First-principles data

Within PET-OMAD-S (machine-learned potential), the (010) surface of SrLaIr2Ge4 (Amm2) (11.0 Å film) is found to have a γ_surf of 1.01 J m-2. Within r2SCAN+D3(BJ), an ultrathin sheet of Sn3Pt2S10 (C2/m) (1L) is found to have an enthalpy of formation of -0.50 eV/atom. Within EAM (force field), Ni2Co3Cu3Al8 (Amm2) is found to have a V/N of 13.4 Å3/atom. Sc6As2S(010) surface (C2/m) (slab thickness = 3.7 Å) was studied in HSE, where its density of electronic states g(E) within roughly 0.2 eV on either side of the Fermi level equals 0.759 states/eV per atom. In4GaP2As3(100) surface (C2) (slab thickness = 18.7 Å) was studied in GGA-PBEsol, where its electron affinity χ equals 3.84 eV. Pd3Te4 (R-3m) was studied in LDA (remark: doubtful: it includes the strain energy of another functional's geometry), where its enthalpy of formation equals -0.25 eV/atom. Within r²SCAN, Zr2SeS (Pc) is found to have a V/N of 19.0 Å3/atom. Within LDA, a P atom occupying a Se lattice site (PSe) in MgCdZn2Se4 (I-42m) (1 out of 16) (remark: doubtful: it includes the strain energy of another functional's geometry) is found to have a ΔE_sub of 2.09 eV.